First-principles data

beta-Si3N4, silicon-site manganese (Mn_Si), spin state with total moment 2 μB for defect charge +1 and 3 μB for defect charge 0; DD-r2SCAN; (0/+) level relative to the valence band maximum 0.86 eV; (0/+) level's depth below the conduction band minimum 6.09 eV
tellurantimony (Sb2Te3), arsenic at an interstitial site (As_i); DD-RSH-CAM + a hydrogenic model with r2SCAN's band mass (remark: an unsure finite-size correction; a lower state may be missing; spin-orbit coupling matters here, and is left out; this method missed its lab check); (-/0) level relative to the valence band maximum 0.00 eV; (-/0) level's depth below the conduction band minimum 0.28 eV
C-type Sc2O3, scandium-site boron (B_Sc), Wyckoff 24d, CN = 6 (O), d_avg = 2.12 Å; DD-RSH-CAM (remark: the host's gap may be too wide); (2-/0) level relative to the valence band maximum 6.04 eV; (2-/0) level's depth below the conduction band minimum 1.24 eV
polar orthorhombic ZrO2, platinum at an interstitial site (Pt_i); DD-RSH-CAM (remark: a lower state may be missing; the guest may have taken a host atom's site; spin-orbit coupling matters here, and is left out; less sure for a partly filled d or f shell; the carriers may be the host's own; a charge may not be stable; this method missed its lab check); (4-/2-) level relative to the valence band maximum 5.80 eV; (4-/2-) level's depth below the conduction band minimum 0.67 eV
free-standing 1T-HfS2 monolayer with Co at the Hf site; dielectric-dependent range-separated hybrid r2SCAN (remark: the defect holds the carrier little better than the perfect sheet does; a charge is only barely stable; such values missed their lab check); (+/2+) level relative to the valence band maximum 0.21 eV; (+/2+) level's depth below the conduction band minimum 2.85 eV; absolute (+2/+1) transition level (vacuum level = 0) -7.29 eV
quartz (SiO2) [P3_221, trigonal], magnesium-hydrogen pair (Mg_Si–H_i), spin state with total moment 1 μB for defect charge +2 and 0 μB for defect charge +1; HSE06 (remark: it has rearranged away from the named sites; the same atoms are lower as another defect); (+/2+) level relative to the valence band maximum 0.43 eV; (+/2+) level's depth below the conduction band minimum 7.39 eV
V_Mo in free-standing monolayer 2H-MoTe2; r2SCAN+rVV10 with spin–orbit coupling (remark: such values missed their lab check); (0/+) level relative to the valence band maximum 0.02 eV; (0/+) level's depth below the conduction band minimum 1.02 eV; absolute (+1/0) transition level (vacuum level = 0) -4.93 eV; (-/0) level relative to the valence band maximum 0.62 eV; (-/0) level's depth below the conduction band minimum 0.41 eV; absolute (0/-1) transition level (vacuum level = 0) -4.32 eV
Al7BN8 [Cm], interstitial O, an ordered alloy; r2SCAN with HSE06 band edges (remark: a lower state may be missing; the host's gap may be too narrow; the guest may have taken a host atom's site); (+/2+) level relative to the valence band maximum 0.73 eV; (+/2+) level's depth below the conduction band minimum 4.35 eV; (0/+) level relative to the valence band maximum 1.91 eV; (0/+) level's depth below the conduction band minimum 3.18 eV; (2-/0) level relative to the valence band maximum 3.01 eV; (2-/0) level's depth below the conduction band minimum 2.07 eV
ferroelectric orthorhombic HfO2, ruthenium at an interstitial site (Ru_i); G₀W₀@r2SCAN + r2SCAN relaxation energies (remark: a lower state may be missing; less sure for a partly filled d or f shell; the host's gap may be too narrow; not converged with the cell's size; not checked against measurements); (2+/3+) level relative to the valence band maximum 1.86 eV; (0/2+) level relative to the valence band maximum 3.73 eV; (2-/0) level relative to the valence band maximum 4.85 eV
2H-WS2, tungsten-site cerium (Ce_W); r2SCAN+rVV10 with HSE06 band edges (remark: not converged with the cell's size; less sure for a partly filled d or f shell; a lower state may be missing; not checked against measurements); (-/0) level relative to the valence band maximum 0.34 eV; (-/0) level's depth below the conduction band minimum 1.24 eV
zinc-blende BP, tantalum at an interstitial site (Ta_i); G₀W₀@r2SCAN + r2SCAN relaxation energies (remark: a lower state may be missing; spin-orbit coupling matters here, and is left out; less sure for a partly filled d or f shell; a charge may not be stable; not converged with the cell's size; not checked against measurements); (+/2+) level relative to the valence band maximum 0.30 eV
zinc-blende GaAs [F-43m, cubic], gallium-site iridium (Ir_Ga); DD-RSH-CAM (remark: spin-orbit coupling matters here, and is left out; less sure for a partly filled d or f shell; a charge may not be stable); (+/2+) level relative to the valence band maximum 0.08 eV; (+/2+) level's depth below the conduction band minimum 1.49 eV; (2-/-) level relative to the valence band maximum 1.44 eV; (2-/-) level's depth below the conduction band minimum 0.13 eV
zinc-blende SiGe, native germanium interstitial (Ge_i), chemically ordered alloy, total spin moment of 1 μ_B in the +1 charge state and 0 μ_B in the 0 charge state, with the +1 state in a metastable geometry; HISS (remark: one charge is never the lowest (negative U); the same atoms are lower as another defect; this method missed its lab check); (0/+) level relative to the valence band maximum 0.33 eV; (0/+) level's depth below the conduction band minimum 1.02 eV
diamond (C), beryllium at a substitutional site (Be_C); HSE06 (remark: the host's gap may be too narrow); (0/+) level relative to the valence band maximum 0.44 eV; (0/+) level's depth below the conduction band minimum 4.86 eV; (-/0) level relative to the valence band maximum 0.94 eV; (-/0) level's depth below the conduction band minimum 4.36 eV; (2-/-) level relative to the valence band maximum 2.15 eV; (2-/-) level's depth below the conduction band minimum 3.15 eV
gallium aluminum nitride GaAl7N8 [Cm, monoclinic], gallium-site bismuth (Bi_Ga), chemically ordered alloy; r2SCAN with HSE06 band edges (remark: spin-orbit coupling matters here, and is left out; an unsure finite-size correction; the host's gap may be too narrow); (+/2+) level relative to the valence band maximum 1.82 eV; (+/2+) level's depth below the conduction band minimum 3.41 eV
diamond-cubic Ge [Fd-3m, cubic], bromine at a substitutional site (Br_Ge); HSE06 (remark: an unsure finite-size correction; not converged with the cell's size; spin-orbit coupling matters here, and is left out; a charge may not be stable; this method missed its lab check); (-/0) level relative to the valence band maximum 0.66 eV; (-/0) level's depth below the conduction band minimum 0.10 eV
4H-SiC, molybdenum at an interstitial site (Mo_i), spin state with total moment 1 μB for defect charge +1 and 0 μB for defect charge 0; HISS (remark: this method missed its lab check); (0/+) level relative to the valence band maximum 2.35 eV; (0/+) level's depth below the conduction band minimum 1.33 eV
Si2ON2 [Cmc21], Ta on Si's site; G₀W₀@r2SCAN + r2SCAN relaxation energies (remark: spin-orbit coupling matters here, and is left out; less sure for a partly filled d or f shell; the host's gap may be too narrow; not converged with the cell's size; not checked against measurements); (0/+) level relative to the valence band maximum 4.28 eV
α-Ga2O3 [R-3c], Sb on Ga's site; DD-RSH-CAM (remark: the host's gap may be too wide); (0/2+) level relative to the valence band maximum 4.89 eV; (0/2+) level's depth below the conduction band minimum 1.01 eV
diamond cubic Si [Fd-3m], N on Si's site next to interstitial C, in its lowest form at each charge; HSE06; (0/+) level relative to the valence band maximum 0.42 eV; dε(+1/0)/dP, referenced to the VBM -13 meV/GPa; pressure coefficient of EC − ε(+1/0) -5 meV/GPa
alpha-As2Se3, selenium-site chlorine (Cl_Se), 4e site, 2-fold As coordination, ⟨d⟩ = 2.41 Å; r2SCAN+rVV10 with HSE06 band edges (remark: this method missed its lab check); (0/+) level relative to the valence band maximum 0.99 eV; (0/+) level's depth below the conduction band minimum 1.00 eV; (-/0) level relative to the valence band maximum 1.51 eV; (-/0) level's depth below the conduction band minimum 0.49 eV
free-standing puckered GeSe ML with Zn at one Ge site; r2SCAN+rVV10 (remark: such values missed their lab check); (-/0) level relative to the valence band maximum 1.62 eV; (-/0) level's depth below the conduction band minimum -0.01 eV; absolute (0/-1) transition level (vacuum level = 0) -3.37 eV
O2 at the Se site of a free-standing CdI2-type (1T) SnSe2 monolayer; rev-vdW-DF2 (remark: the same atoms are lower as another defect; one charge is never the lowest in HSE06 (negative U); such values missed their lab check); (+/2+) level relative to the valence band maximum -0.21 eV; (+/2+) level's depth below the conduction band minimum 0.93 eV; absolute (+2/+1) transition level (vacuum level = 0) -6.39 eV
corundum (Al2O3), aluminum vacancy (V_Al), total magnetization (μB): 2 for q = +1, 3 for q = 0, metastable minimum for q = 0; DD-r2SCAN; (0/+) level relative to the valence band maximum 1.85 eV; (0/+) level's depth below the conduction band minimum 8.30 eV
nitrogen substituting for oxygen in amorphous indium gallium zinc oxide (In:Ga:Zn = 3:1:2), at an O site originally bonded to Zn at 1.94 Å, Ga at 1.95 Å, Zn at 2.06 Å, In at 2.24 Å; HSE06 (remark: a learned potential made the glass; not checked against measurements, and a related check on crystals missed; one site in one model; may include the glass's own relaxation); (-/+) level relative to the valence band maximum 1.35 eV
B4 C1 [Cm, monoclinic], molybdenum at an interstitial site (Mo_i); HSE06 (remark: a lower state may be missing; less sure for a partly filled d or f shell; the host's gap may be too narrow; this method missed its lab check); (-/0) level relative to the valence band maximum 2.66 eV; (-/0) level's depth below the conduction band minimum 1.13 eV; (2-/-) level relative to the valence band maximum 3.01 eV; (2-/-) level's depth below the conduction band minimum 0.79 eV
free-standing 1T-SnS2 monolayer with In at the Sn site; r2SCAN+rVV10 with spin–orbit coupling (remark: such values missed their lab check); (-/+) level relative to the valence band maximum 0.50 eV; (-/+) level's depth below the conduction band minimum 1.46 eV; absolute (+1/-1) transition level (vacuum level = 0) -6.61 eV
vacancy of B in free-standing monolayer h-BN; HSE06 (remark: such values missed their lab check); (-/0) level relative to the valence band maximum 2.25 eV; absolute (0/-1) transition level (vacuum level = 0) -4.32 eV; (2-/-) level relative to the valence band maximum 6.09 eV; absolute (-1/-2) transition level (vacuum level = 0) -0.48 eV
magnesium oxide MgO [Fm-3m, cubic], magnesium-site erbium (Er_Mg); HSE06 + a hydrogenic model with r2SCAN's band mass (remark: the host's gap may be too narrow; this method missed its lab check; 4f levels left out); (0/+) level relative to the valence band maximum 6.49 eV; (0/+) level's depth below the conduction band minimum 0.05 eV
wurtzite AlN [P63mc], interstitial Ag; HSE06 (remark: a lower state may be missing; less sure for a partly filled d or f shell; the host's gap may be too narrow; this method missed its lab check); (+/2+) level relative to the valence band maximum 0.34 eV; (+/2+) level's depth below the conduction band minimum 5.25 eV; (-/+) level relative to the valence band maximum 4.94 eV; (-/+) level's depth below the conduction band minimum 0.65 eV
dysprosium oxide Dy2O3 [Ia-3, cubic], tantalum at an interstitial site (Ta_i); HSE06 (remark: a lower state may be missing; spin-orbit coupling matters here, and is left out; less sure for a partly filled d or f shell; a charge may not be stable; the host's gap may be too narrow; this method missed its lab check); (3+/4+) level relative to the valence band maximum 3.01 eV; (3+/4+) level's depth below the conduction band minimum 2.46 eV; (2+/3+) level relative to the valence band maximum 3.15 eV; (2+/3+) level's depth below the conduction band minimum 2.32 eV
ZrSiO4 [I41/amd], As on Si's site; r2SCAN with HSE06 band edges (remark: the host's gap may be too narrow; this method missed its lab check); (-/+) level relative to the valence band maximum 4.24 eV; (-/+) level's depth below the conduction band minimum 2.21 eV